hybrid DFT (HSE06) run on PbCrIO6 (space group P312, trigonal) finished: calculated smallest direct band-gap energy Eg,dir = 3.35 eV, calculated electronic band gap Eg with SOC included = 3.19 eV
hybrid DFT (HSE06) run on Rb2BeGeCl6 (space group R3m, rhombohedral) finished: calculated smallest direct band-gap energy Eg,dir = 4.63 eV, calculated electronic band gap Eg with SOC included = 4.46 eV
r²SCAN+U run on NiReF6 (space group R-3) finished: calculated smallest direct band-gap energy Eg,dir = 2.87 eV, calculated electronic band gap Eg with SOC included = 2.19 eV
hybrid DFT (HSE06) run on AlNb(PO4)2(SO4) (space group Cc) finished: calculated smallest direct band-gap energy Eg,dir = 4.36 eV, calculated electronic band gap Eg with SOC included = 4.35 eV
hybrid DFT (HSE06) run on Sr4(CN2)N2 (space group Pnma, orthorhombic) finished: calculated smallest direct band-gap energy Eg,dir = 2.27 eV, calculated electronic band gap Eg with SOC included = 2.14 eV
hybrid DFT (HSE06) run on CsAgTcCl6 (space group P-31c, trigonal) finished: calculated smallest direct band-gap energy Eg,dir = 2.62 eV
hybrid DFT (HSE06) run on Cs2Li2TiTe4 (space group C222) finished: calculated smallest direct band-gap energy Eg,dir = 2.10 eV, calculated electronic band gap Eg with SOC included = 1.95 eV, calculated lowest direct bandgap including spin-orbit interaction = 2.07 eV
hybrid DFT (HSE06) run on Li4ZnFeO6 (space group C2) finished: calculated smallest direct band-gap energy Eg,dir = 1.15 eV